Within sX-LDA, C22H10Cl4N2 in P-1 (at 3 GPa) is found to have a calculated bandgap energy of 1.60 eV.
Within HSE, Co2PdSe4 in P1 (P1 order) is found to have a calculated bandgap energy of 0.00 eV.
Within HSEsol, AuCu in Pm-3m (+2.4% biaxial strain in the (001) plane) is found to have a calculated bandgap energy of 0.00 eV.
Within r²SCAN, Mo₃HfN₂ in P4mm is found to have a calculated bandgap energy of 0.00 eV.
C₆H₄FN₃ in Fdd2 was studied in HSE06+D3(BJ), where its calculated bandgap energy equals 4.44 eV.
Within LDA, Ni₂RuSi₄ in R3̄m is found to have a calculated bandgap energy of 0.00 eV.
CuMgBa in P4/nmm was studied in HSE12s, where its calculated bandgap energy equals 0.00 eV.
ZrAuPO₅ in C2/c was studied in HSE, where its calculated bandgap energy equals 3.97 eV.
Within LDA, Ti3AlC in Pm-3m is found to have a calculated bandgap energy of 0.00 eV.
Al₉NiRu₂Mo₄ in P4mm was studied in HSE12s, where its calculated bandgap energy equals 0.00 eV.
Rb2Sn3Te5 in C2/m was studied in N12 (remark: doubtful: the gap is so narrow that the bands may be crossed or inverted), where its calculated bandgap energy equals 0.06 eV.
Within LDA (VWN), L12 GaFe₃ in Pm3̄m (-2.25% uniaxial strain along [111], other dimensions held) is found to have a calculated bandgap energy of 0.00 eV.
Ag₄Au₃Mg₂ in C2/m (at 5 GPa) was studied in MS-PBEl, where its calculated bandgap energy equals 0.00 eV.
Sn3Si5C6Ge2 in P3m1 was studied in r²SCAN, where its calculated bandgap energy equals 0.00 eV.
Within WC, MnF₃ in Pm3̄m (no spin) is found to have a calculated bandgap energy of 0.00 eV.
Within vdW-DF, AuPd₂Te₆ in P3̄1m (+2.4% biaxial strain in the (0001) plane, other dimensions held) is found to have a calculated bandgap energy of 0.00 eV.
Within B1WC, C₂H₅O₃Re in P2₁/c is found to have a calculated bandgap energy of 5.09 eV.
In₇P₅Sb₂ in R3m was studied in r²SCAN+D3(BJ), where its calculated bandgap energy equals 0.00 eV.
ordered Ba₂.₅Sr₀.₅Ti₂O₇ in Amm2 (at 4.5 GPa) was studied in HSE, where its calculated bandgap energy equals 3.45 eV.
Within GGA-PBEsol, Hf3ZrO8 in P-4m2 is found to have a calculated bandgap energy of 4.33 eV.
Within GGA-PBEsol, Sr2La2ZnW2O12 in R-3 is found to have a calculated bandgap energy of 3.18 eV.
InAlO3 in R3c (-3% biaxial strain in the (10-10) plane) was studied in GGA-PBEsol, where its calculated bandgap energy equals 2.47 eV.
SbNO₂F₆ in Cmmm (at 2 GPa) was studied in HSE06+D3, where its calculated bandgap energy equals 6.02 eV.
Within HSE06@PBE, Ca₂NCl in R3̄m (+4.5% shear strain between [1-100] and [11-20]) is found to have a calculated bandgap energy of 3.53 eV.